| compound | space group | case | theory | remark | net spin moment [μB per atom] |
|---|---|---|---|---|---|
| Cr₂TeO₆ | - | (001)-oriented film, approximately 9 Å thick, with Se on the outermost O sites | HSE12s | - | 0.68 |
| (100) Ga₂ZnV surface | #119 | thickness t = 5.4 Å | PBEsol | - | 0.45 |
| (100) CuPd₂Fe surface | #139 | thickness t = 5.8 Å | HSE06 | doubtful: the cells may be in different spin or electronic states, so their differences needn't come from the stated change | 0.97 |
| (100) MnPdCaGe₂ surface | #119 | thickness t = 6.2 Å | r2SCAN | - | 0.80 |
| AuTi | - | (100)-oriented film, ca. 14 Å thick | HSE06 | - | 0.70 |
| CuNi₃ | #12 | - | HSE06 | - | 0.53 |
| Mo₂Ti₃ | - | (0001)-oriented film, thickness ≈ 9 Å, indexed as {111} in the underlying cubic cell, V substituted for the outermost Ti | r2SCAN | doubtful | 0.36 |
| (001) MnTi₄Se₈ surface | #216 | thickness t = 5.2 Å | HISS | - | 0.54 |
| (111) SnFe₃ surface | #221 | thickness t = 4.3 Å | PBEsol+SOC | - | 1.80 |
| Fe4CoGa | P4/mmm | - | PBEsol | - | 1.70 |
| (010) double perovskite IrCeSr₂O₆ surface | - | thickness t = 8.8 Å | r2SCAN | - | 0.10 |
| (010) CoAuNa₂O₄ surface | #38 | thickness t = 7.2 Å | r2SCAN | not the ground state | 0.25 |